First-principles data

Q: What does r2SCAN, from the optical spectrum give for Ir2La3O in C2/c?
A: The intraband plasma frequency is 1.93 eV.